a free-standing (110) film of 8 cation layers cut from monoclinic (P21/c) HfO2, with 1 × (O added as a peroxide) on each face per 38 Å² cell by HSE06 on r²SCAN+rVV10 geometries (remark: this method missed its lab check; the k-mesh can miss a band edge) => IP (bulk VBM, average of both sides) 7.30 eV
a free-standing (001) film of 6 cation layers cut from antipolar orthorhombic (Pbca) ZrO2, indexed on a 10.1 × 5.3 × 5.1 Å cell, at -3% biaxial strain, bare by one-shot HSE06 on r²SCAN+rVV10 orbitals and geometries (remark: not checked against measurements; the k-mesh can miss a band edge) => ionisation energy I (mean of top and bottom faces) 7.57 eV, electron affinity χ (two-surface average) 2.63 eV, calculated band gap (counting any surface states) 4.94 eV
unsupported (100) nanosheet comprising 8 cationic layers of orthorhombic Pca21-Hf₀.₅Zr₀.₅O₂, polar axis: c, ordering: alternate Hf and Zr planes, adsorbate loading per face: 2 H₂O per 26 Å² by r²SCAN+rVV10 (remark: not checked against measurements; sensitive to the arrangement of H; the k-mesh can miss a band edge) => ionisation potential at the positive polar surface 6.03 eV, E_vac − E_VBM at the negative polar surface 6.47 eV, electron affinity of the positive polar surface 1.60 eV, electron affinity of the negative polar surface 2.03 eV, calculated band gap (counting any surface states) 4.44 eV